At the r2SCAN level, Ni₇V (I4/mmm) shows a formation energy per atom of -0.08 eV per atom.

According to r2SCAN, Pt₅O₈ (F-43m) has a formation energy per atom of -0.26 eV per atom.

At the MS-B86bl level, Ti6Ga2O (Fm-3m) shows a formation energy per atom of -0.87 eV per atom.

At the PBEsol level, BiSnCa₂O₆ (R3) shows a formation energy per atom of -2.11 eV per atom.

At the HSE06 level, Ir₄BSi (C2/m) shows a formation energy per atom of -0.32 eV per atom.

According to mBEEF, Pt₂MoSe₃Te₃ (P3m1) (remark: doubtful: it includes the strain energy of another functional's geometry) has a formation energy per atom of -0.27 eV per atom.

According to r2SCAN, SnTa₂Se₄ (Imm2) has a formation energy per atom of -0.75 eV per atom.

According to HSE06, Au₃CoCa₂ (C2/m) has a formation energy per atom of -0.51 eV per atom.

According to r²SCAN+D3(BJ), HfZr2S5Te (P1) (P1 order with 56% unlike pairs) has a formation energy per atom of -1.72 eV per atom.

According to PET-MAD-S 1.6 (machine-learned potential), ZrHfCd₂N₄ (P2/m) has a formation energy per atom of -0.99 eV per atom.

When RbCN (Fm-3m) is measured, the formation enthalpy is -117 kJ/mol (298.15 K). At the LDA level, RbCN (Pmmn) shows a formation energy per atom of -0.24 eV per atom.

At the PET-OMat-S (machine-learned potential) level, Pb₆V₂Nb (C222) shows a formation energy per atom of 0.51 eV per atom.

According to HSE06, ZnCdSSe (P6₃mc) has a formation energy per atom of -0.81 eV per atom.

According to MS-B86bl, LuPt2Al2 (P4/nmm) has a formation energy per atom of -1.11 eV per atom.

At the PET-OMat-S (machine-learned potential) level, SnCdTe2 (R3m) shows a formation energy per atom of -0.26 eV per atom.

Experiment gives CaC2 (C11, I4/mmm) a formation enthalpy of -59.8 kJ/mol (298 K). At the HSE06 level, monoclinic CaC₂-II shows a formation energy per atom of -0.06 eV per atom.

According to PET-OMAD-S (machine-learned potential), Sn₂Ge₂Si₃ (R3m) has a formation energy per atom of 0.10 eV per atom.

According to PET-OMat-S+D3(BJ) (machine-learned potential), AlIn₄N₅ (Cm) has a formation energy per atom of -0.31 eV per atom.

At the r2SCAN level, Pt₃RuY₂Si₄ (P-4m2) shows a formation energy per atom of -1.17 eV per atom.

According to LDA, Pt₂NbCd (P4/mmm) (remark: doubtful: it includes the strain energy of another functional's geometry) has a formation energy per atom of -0.55 eV per atom.

At the PBEsol level, LaCu4Sn2 (I4/mcm) shows a formation energy per atom of -0.30 eV per atom.

At the PET-OMAD-S (machine-learned potential) level, PdTl₂Se₂ (Immm) shows a formation energy per atom of -0.34 eV per atom.

According to RPA@r²SCAN, AsS2 (Pa-3) (remark: doubtful: it includes the strain energy of another functional's geometry) has a formation energy per atom of 0.18 eV per atom.

At the PBEsol level, IrTa (P4/nmm) shows a formation energy per atom of -0.36 eV per atom.